First-principles data

| Compound | Space group | Theory | Result |
|---|---|---|---|
| Cu3 Ga3 Pd1 | P6_3/m | DFT (r2SCAN) | imaginary part of the interband dielectric function at 0.5 eV 87; imaginary part of the interband dielectric function at 0.75 eV 42; imaginary part of the interband dielectric function at 1 eV 24; imaginary part of the interband dielectric function at 1.25 eV 18; imaginary part of the interband dielectric function at 1.5 eV 16; imaginary part of the interband dielectric function at 2 eV 18 |
| Au1 Mg3 | P6_3cm | DFT (r2SCAN) | imaginary part of the interband dielectric function at 3 eV 8.9; imaginary part of the interband dielectric function at 5 eV 2.1 |
| Rh1 Ta4 W3 | Pmmm | DFT (r2SCAN) | imaginary part of the interband dielectric function at 3 eV 16; imaginary part of the interband dielectric function at 5 eV 17 |
| Bi3 Pd2 Sr3 | Cmcm | r²SCAN+rVV10 | imaginary part of the interband dielectric function at 0.5 eV 21; imaginary part of the interband dielectric function at 0.75 eV 16; imaginary part of the interband dielectric function at 1 eV 14; imaginary part of the interband dielectric function at 1.25 eV 13; imaginary part of the interband dielectric function at 1.5 eV 14; imaginary part of the interband dielectric function at 2 eV 12 |
| Sc3RhIn3Si2 | P-62m | DFT (r2SCAN) | imaginary part of the interband dielectric function at 0.5 eV 13; imaginary part of the interband dielectric function at 0.75 eV 9.8; imaginary part of the interband dielectric function at 1 eV 23; imaginary part of the interband dielectric function at 1.25 eV 20; imaginary part of the interband dielectric function at 1.5 eV 22; imaginary part of the interband dielectric function at 2 eV 19 |
| Ca1 Mg1 Y1 Zn1 | F-43m | DFT (r2SCAN) | imaginary part of the interband dielectric function at 0.5 eV 49; imaginary part of the interband dielectric function at 0.75 eV 28; imaginary part of the interband dielectric function at 1 eV 22; imaginary part of the interband dielectric function at 1.25 eV 17; imaginary part of the interband dielectric function at 1.5 eV 11; imaginary part of the interband dielectric function at 2 eV 11 |
| Ta3VMn2 | P4/mmm | DFT (r2SCAN) | imaginary part of the interband dielectric function at 3 eV 24; imaginary part of the interband dielectric function at 5 eV 15 |
| Sn1 Te4 Zn2 | P-42m | r²SCAN+rVV10 | imaginary part of the interband dielectric function at 0.5 eV 1.7; imaginary part of the interband dielectric function at 0.75 eV 1.6; imaginary part of the interband dielectric function at 1 eV 2.0; imaginary part of the interband dielectric function at 1.25 eV 2.2; imaginary part of the interband dielectric function at 1.5 eV 3.1; imaginary part of the interband dielectric function at 2 eV 4.0 |
| C3 Hf2 Ti2 | C2/m | DFT (r2SCAN) | imaginary part of the interband dielectric function at 3 eV 12; imaginary part of the interband dielectric function at 5 eV 8.9 |
| La3 Rh1 Te2 | I4/mmm | r²SCAN+rVV10 | imaginary part of the interband dielectric function at 0.5 eV 18; imaginary part of the interband dielectric function at 0.75 eV 9.7; imaginary part of the interband dielectric function at 1 eV 6.1; imaginary part of the interband dielectric function at 1.25 eV 1.7; imaginary part of the interband dielectric function at 1.5 eV 3.1; imaginary part of the interband dielectric function at 2 eV 4.2 |
| Ba2 Ni1 | P4_2/mnm | DFT (r2SCAN) | imaginary part of the interband dielectric function at 3 eV 6.0; imaginary part of the interband dielectric function at 5 eV 1.6 |
| Al1 Mo2 V3 | P4/mmm | DFT (r2SCAN) | imaginary part of the interband dielectric function at 3 eV 23; imaginary part of the interband dielectric function at 5 eV 13 |
| Be1 Ge1 Zr1 | P6_3/mmc | DFT (r2SCAN) | imaginary part of the interband dielectric function at 3 eV 14; imaginary part of the interband dielectric function at 5 eV 11 |
| Cu5 La1 Y4 | P4/mmm | DFT (r2SCAN) | imaginary part of the interband dielectric function at 0.5 eV 53; imaginary part of the interband dielectric function at 0.75 eV 44; imaginary part of the interband dielectric function at 1 eV 33; imaginary part of the interband dielectric function at 1.25 eV 17; imaginary part of the interband dielectric function at 1.5 eV 8.5; imaginary part of the interband dielectric function at 2 eV 7.1 |
| Ti2FeNi9 | P4/mmm | DFT (r2SCAN) | imaginary part of the interband dielectric function at 3 eV 21; imaginary part of the interband dielectric function at 5 eV 7.0 |
| LaY2S3 | P-3m1 | DFT (r2SCAN) | imaginary part of the interband dielectric function at 3 eV 1.4; imaginary part of the interband dielectric function at 5 eV 3.4 |